Simulation summary

## the reaction ScCp3(g) + SiH3N(CH3)2(g) → ScSi(s) + 3 CpH(g) + CH3NCH2(g) + 1/2 H2(g)
ωB97M(2) with measured sublimation enthalpies and rev-vdW-DF2's formation energy of the solid results
remark: the same calculation in ωB97M-V missed its lab check
reaction enthalpy ΔH at T = 298 K: 3.02 eV

## bare monoclinic WO3(001), band of the Mo-Cl stretch of Cl bonded to Mo (mixed with the W-O stretch of O bonded to Mo and W; one mode per cell) at the reacting site after the step MoO2Cl2 → MoO2Cl* + Cl*, 1.1 nm² cell
GGA-PBEsol results
remark: not checked against measurements; the product may have lower forms
infrared intensity per cell for polarization perpendicular to the surface: 7.2 km/mol

## β-Ga<sub>2</sub>O<sub>3</sub> (C2/m) with substitutional I_O at a concentration of 3.2×10²¹ cm⁻³ (5.56% of O sites), neutral-dopant supercell, site adjacent to 3 Ga atoms (1 on tetrahedral sites), cell held at the pristine r2SCAN lattice, spin-orbit coupling omitted
r²SCAN results
remark: not checked against measurements
ΔE<sub>C</sub> on doping (host-core aligned): 0.026 eV
retained spectral weight at the conduction band minimum (CBM): 84 %
I-projected weight of the conduction-band edge: 2.5 %

## In_P near the Al<sub>2</sub>O<sub>3</sub>/In-terminated InP(001) interface, 7.8 Å into the InP from interface 2, the lower cation-terminated (001) face of InP against Al2O3, at a site bonded to 4 In
r²SCAN results
remark: one site in one model; one charge is only metastable; includes a wider rearrangement of the stack; the same calculation in HSE06 missed its lab check
E<sub>t</sub> − E<sub>v</sub> (+3/+2), InP: -0.20 eV

## zinc-blende InP, interstitial H atom neighboring In-site Mg, charge 0, C3v symmetry, local vibrational mode: the 3rd highest of 8, 2-fold degenerate
r²SCAN results
remark: the cell may be too small
mode kinetic energy fraction on the defect H: 0.35
fraction of the mode's kinetic energy on a P atom 1.41 Å from the defect's H atom: 0.22
mode kinetic energy fraction on the defect Mg: 0.14
kinetic energy fraction of the mode localised on the largest contributor of the 3 P neighbours at 2.46 Å from the defect Mg: 0.07
2nd largest fractional contribution to the mode kinetic energy among the 3 P neighbours 2.46 Å away from the Mg of the defect: 0.07
mode KE fraction on one P at 2.46 Å from defect Mg (3rd highest of 3 values): 0.07

## a-Ga<sub>2</sub>O<sub>3</sub>, O atom (bonded to 3 Ga; 2.62 Å from the defect) at an O vacancy holding two H (charge 0; as two H on metals; the missing O was bonded to 3 Ga; nearest metals Ga at 1.8 Å, Ga at 1.9 Å, Ga at 2.0 Å, Ga at 2.8 Å and Ga at 3.2 Å)
r²SCAN results
remark: such values missed their lab check; a learned potential made the glass
¹⁷O quadrupolar coupling constant C_Q: 5.21 MHz
asymmetry parameter η of the electric field gradient tensor: 0.61

## attack of aqueous F⁻ that breaks the Si–Si bond of the SiGe cluster model SiF<sub>3</sub>-Si(SiH<sub>3</sub>)<sub>2</sub>GeH<sub>3</sub>, 3 extra explicit H2O, [etchant] = 1 M, associative pathway
ωB97M-V/SMD//B3LYP-D4 results
remark: this method missed its lab check; in ωB97M-V/SMD it lies below a neighboring minimum, so is no barrier from that side
G(TS4) − G(separated reactants) at 25 °C (TS4 involving 2 H transfers): 0.7 kJ/mol

## single Ge impurity in carbon-doped silicon oxide (SiCOH) with 25% CH<sub>2</sub> bridging, mean over the most stable site of each cell
r2SCAN+rVV10 on r2SCAN geometries results
remark: not checked against measurements; the glass is a bond-switching model
charge-state transition level (2+/1+) referenced to the VBM: 0.95 eV
charge-state transition level (1+/0) referenced to the VBM: 1.45 eV

## F-43m GaP host with beryllium incorporated at 3.12% of the gallium lattice positions (7.7×10²⁰ cm⁻³), neutral dopants in a periodic supercell, undoped r2SCAN lattice parameters, without SOC
r²SCAN results
remark: not checked against measurements
L-valley offset from the conduction band edge in the undoped material: 0.184 eV
change in L-valley energy upon doping, measured from the conduction band edge: -0.002 eV
Γ-valley energy relative to the conduction band minimum in the undoped host: 0.486 eV
change with doping in the energy of the zone-centre valley relative to the conduction band edge: 0.005 eV

## the reactant complex of the gas-phase ligand exchange Ru(CH2CHCH2)2(cod) + AlCl3 → Ru(CH2CHCH2)(cod)Cl + Al(CH2CHCH2)Cl2, singlet; cod: 1,5-cyclooctadiene
r2SCAN-D4//ωB97X-D3(BJ) results
remark: not checked against measurements
enthalpy relative to the separated reactants at 298 K: -67.1 kJ/mol

## wurtzite AlN, interstitial H atom neighboring Al-site Hf, minimum-energy configuration at every charge state
r²SCAN results
remark: not checked against measurements
minimum eigenvalue of the elastic dipole tensor P(q = -1), electron chemical potential at the VBM (positive for a defect that expands the host): 13.4 eV
P<sub>2</sub> (principal elastic dipole components ordered P<sub>1</sub> ≤ P<sub>2</sub> ≤ P<sub>3</sub>, positive = expansive), q = -1, E<sub>F</sub> = E<sub>VBM</sub>: 18.7 eV
largest elastic dipole eigenvalue at charge -1, Fermi energy at the valence-band maximum (positive if the lattice expands): 20.3 eV

## gaseous PdF(hfac), name: fluoro(hexafluoroacetylacetonato)palladium
binary-encounter-Bethe (BEB) theory on G0W0 levels//ωB97X-D3(BJ) results
remark: not checked against measurements
peak value of the total electron ionisation cross-section Q<sub>ion</sub>: 24.3 Å²
position of the maximum in the electron ionisation cross-section: 106 eV